Calculated properties

Crystal & Space group & System & Functional & Distance from P to its nearest atom (at the core, charge +1) [Å] & Löwdin charge of P (at the core, charge +1) [e] & Distance of its best site from the core's centre (charge +1) [Å] & Excess Voronoi volume of its best site in the clean core (charge +1) [%] \\
\hline
hexagonal SiC (silicon carbide) & #186 & P substituting for Si at the 90° Si-core basal Shockley partial, 4H polytype, Burgers vector 1/3⟨1-100⟩, line along ⟨11-20⟩, glide plane (0001), core structure: glide set, with the double-period reconstruction, one defect per 12.3 Å of line & r²SCAN & 1.8 & 0.92 & 2.6 & 12.3 \\